Calculations on the gas-phase reaction Zn(iPr)Cl → ZnCl + iPr with PBE0-D3(BJ) (remark: the same calculation in ωB97M-V missed its lab check) yield a bond dissociation energy at 298 K (as an enthalpy) of 253.3 kJ mol⁻¹ and a molar reaction entropy Δ_rS_m at 298 K and 1 bar of 173 J/(mol K). With ωB97M-V//PBE0-D3(BJ), we obtain for the gas-phase reaction VCl3(NMe2) → VCl3 + NMe2 (remark: not checked against measurements; unsure, as CCSD(T) disagrees) a bond dissociation energy at 298 K (as an enthalpy) of 245.9 kJ mol⁻¹, a Gibbs free energy change of the reaction at 298 K and 1 bar of 192 kJ mol⁻¹, a Gibbs free energy change of the reaction at 500 K and 1 bar of 155 kJ mol⁻¹ and a Gibbs free energy change of the reaction at 700 K and 1 bar of 119 kJ mol⁻¹. With CCSD(T)//PBE0-D3(BJ), we obtain for the gas-phase reaction ZrBr(NMe2)3 → ZrBr(NMe2)2 + NMe2 (remark: not checked against measurements) a bond dissociation energy at 298 K (as an enthalpy) of 385.3 kJ mol⁻¹. With PBE0-D3(BJ), we obtain for the gas-phase reaction CFCl3 → CCl3 + F a bond dissociation energy at 298 K (as an enthalpy) of 420.6 kJ mol⁻¹ and a molar reaction entropy Δ_rS_m at 298 K and 1 bar of 151 J/(mol K). Calculations on the gas-phase reaction Ge(NMe2)(OH)3 → Ge(OH)3 + NMe2 with r2SCAN-D4//PBE0-D3(BJ) (remark: not checked against measurements) yield a bond dissociation energy at 298 K (as an enthalpy) of 282.9 kJ mol⁻¹. With CCSD(T)//PBE0-D3(BJ), we obtain for the gas-phase reaction GeMe3(nBu) → GeMe3 + nBu a bond dissociation energy at 298 K (as an enthalpy) of 330.0 kJ mol⁻¹. Calculations on the gas-phase reaction Ru(PF3)3 → Ru(PF3)2 + PF3 with r2SCAN-D4//PBE0-D3(BJ) (remark: this method missed its lab check; a ground state's spin is unsure) yield a bond dissociation energy at 298 K (as an enthalpy) of 175.2 kJ mol⁻¹. Calculations on the gas-phase reaction ScCp2(OtBu) → ScCp2 + OtBu with PBE0-D3(BJ) (remark: not checked against measurements) yield a bond dissociation energy at 298 K (as an enthalpy) of 426.0 kJ mol⁻¹ and a molar reaction entropy Δ_rS_m at 298 K and 1 bar of 194 J/(mol K). Calculations on the gas-phase reaction SiF4(OH2) → SiF4 + H2O with r2SCAN-D4//PBE0-D3(BJ) (remark: not checked against measurements; a ligand is only loosely held) yield a bond dissociation energy at 298 K (as an enthalpy) of 14.3 kJ mol⁻¹. With PBE0-D3(BJ), we obtain for the gas-phase reaction Sn(nacnac)2 → Sn(nacnac) + nacnac (nacnac: N,N'-dimethyl-2,4-pentanediiminato) (remark: not checked against measurements) a bond dissociation energy at 298 K (as an enthalpy) of 279.6 kJ mol⁻¹ and a molar reaction entropy Δ_rS_m at 298 K and 1 bar of 245 J/(mol K). Calculations on the gas-phase reaction PdMe2(PMe3)2 → PdMe(PMe3)2 + Me with CCSD(T)//PBE0-D3(BJ) (remark: not checked against measurements) yield a bond dissociation energy at 298 K (as an enthalpy) of 239.7 kJ mol⁻¹. With CCSD(T)//PBE0-D3(BJ), we obtain for the gas-phase reaction ZnCl(NHiPr) → ZnCl + NHiPr (remark: not checked against measurements) a bond dissociation energy at 298 K (as an enthalpy) of 337.4 kJ mol⁻¹. Calculations on the gas-phase reaction ZnCl(Me-amd) → ZnCl + Me-amd (Me-amd: N,N'-dimethylacetamidinato) with PBE0-D3(BJ) (remark: not checked against measurements) yield a bond dissociation energy at 298 K (as an enthalpy) of 344.3 kJ mol⁻¹ and a molar reaction entropy Δ_rS_m at 298 K and 1 bar of 164 J/(mol K). Calculations on the gas-phase reaction WOBr4 → WBr4 + O with ωB97M-V//PBE0-D3(BJ) (remark: not checked against measurements; unsure, as CCSD(T) disagrees) yield a bond dissociation energy at 298 K (as an enthalpy) of 539.0 kJ mol⁻¹, a Gibbs free energy change of the reaction at 298 K and 1 bar of 495 kJ mol⁻¹, a Gibbs free energy change of the reaction at 500 K and 1 bar of 467 kJ mol⁻¹ and a Gibbs free energy change of the reaction at 700 K and 1 bar of 440 kJ mol⁻¹. Calculations on the gas-phase reaction LaCp3 → LaCp2 + Cp with r2SCAN-D4//PBE0-D3(BJ) (remark: not checked against measurements) yield a bond dissociation energy at 298 K (as an enthalpy) of 396.6 kJ mol⁻¹. Calculations on the gas-phase reaction Ir(thd)(cod) → Ir(thd) + cod (cod: 1,5-cyclooctadiene, thd: 2,2,6,6-tetramethyl-3,5-heptanedionato) with ωB97M-V//PBE0-D3(BJ) (remark: not checked against measurements) yield a bond dissociation energy at 298 K (as an enthalpy) of 481.1 kJ mol⁻¹, a Gibbs free energy change of the reaction at 298 K and 1 bar of 416 kJ mol⁻¹, a Gibbs free energy change of the reaction at 500 K and 1 bar of 371 kJ mol⁻¹ and a Gibbs free energy change of the reaction at 700 K and 1 bar of 326 kJ mol⁻¹. Calculations on the gas-phase reaction Sc(tBu)3 → Sc(tBu)2 + tBu with r2SCAN-D4//PBE0-D3(BJ) (remark: not checked against measurements) yield a bond dissociation energy at 298 K (as an enthalpy) of 235.1 kJ mol⁻¹. With ωB97M(2)//PBE0-D3(BJ), we obtain for the gas-phase reaction IrCp(CO)(py) → IrCp(CO) + pyridine (py: pyridine) (remark: not checked against measurements; a ground state's spin is unsure) a bond dissociation energy at 298 K (as an enthalpy) of 196.0 kJ mol⁻¹.